First-principles data

| crystal | space group | functional | formation energy from the elements [eV/atom] |
|---|---|---|---|
| ordered AlP0.25As0.75 | P-4m2, No. 115 | LDA | -0.51 |